First-principles data

## O vacancy near the amorphous Al2O3/amorphous InGaZn4O7 interface, 6.7 Å into the amorphous InGaZn4O7 from interface 2, at a site bonded to 1 Ga + 1 In + 1 Zn
TASK results
remark: one site in one model; a metastable level in HSE06; not converged with the cell's size; a lower structure may be missing; the same calculation in HSE06 missed its lab check
transition level above valence band of amorphous InGaZn4O7 (+2/+1): 1.25 eV